First-principles data

formula; space group; method; remark; threshold energy for direct absorption of 1 per micrometer [eV]; theoretical optical absorption onset relative to E_g [eV]; threshold energy for direct absorption of 10 per micrometer [eV]; α at 589 nm (direct transitions only) [per μm]; ideal solar cell efficiency for a 0.5 μm thick absorber with direct absorption only [%]
Na4VO4(OH); Pnma; r2SCAN shifted to the HSE06 gap; -; 5.73; 0.04; 5.79; 0.00; 0.0
Cs2AgLaI6; No. 164; r2SCAN+rVV10 shifted to the HSE06 gap; -; 3.51; 0.15; 3.82; 0.00; 1.2
Cs3Ag2F9; No. 164; r2SCAN shifted to the HSE06 gap; -; 2.90; 0.01; 2.90; 0.00; 5.8
PrHBrCl; No. 160; r2SCAN+rVV10 shifted to the HSE06 gap; 4f levels left out; 4.95; 0.00; 5.05; 0.00; 0.0
MgNiMn3O8; No. 166; r2SCAN+U shifted to the HSE06 gap; -; 3.39; 0.16; 3.76; 0.00; 1.6
Cs3Sr2CaF9; P-3m1; r2SCAN shifted to the HSE06 gap; -; 8.72; 0.06; 9.62; 0.00; 0.0
C16H22Br2N2; No. 2; r2SCAN+rVV10 shifted to the HSE06 gap; -; 3.51; 0.07; 3.59; 0.00; 1.2
weberite-type Gd3NbO7; No. 20; r2SCAN shifted to the HSE06 gap; -; 4.70; 0.36; 5.21; 0.00; 0.0
KZn2UCl8; No. 148; r2SCAN+U shifted to the HSE06 gap; -; 3.25; 0.02; 6.17; 0.00; 2.5
C4H10CoKN2O7; P2/c; r2SCAN+U+rVV10 shifted to the HSE06 gap; -; 5.23; 0.01; 5.39; 0.00; 0.0
Ca2TiO4; No. 139; r2SCAN shifted to the HSE06 gap; -; 4.54; 1.10; 4.67; 0.00; 0.0
C3H3O2N4I; P-1; r2SCAN+rVV10 shifted to the HSE06 gap; -; 3.06; 0.06; 3.68; 0.00; 3.8
Nd(HF)(BF4)2F; No. 11; r2SCAN shifted to the HSE06 gap; 4f levels left out; 10.25; 0.17; 10.61; 0.00; 0.0
β-LaB5O9; -; r2SCAN shifted to the HSE06 gap; -; 7.52; 0.06; 7.87; 0.00; 0.0
CaCuMgF6; No. 163; r2SCAN shifted to the HSE06 gap; -; 4.50; 0.05; 7.75; 0.00; 0.0
Rb4H2ClF; No. 10; r2SCAN+rVV10 shifted to the HSE06 gap; -; 4.93; 0.68; 5.07; 0.00; 0.0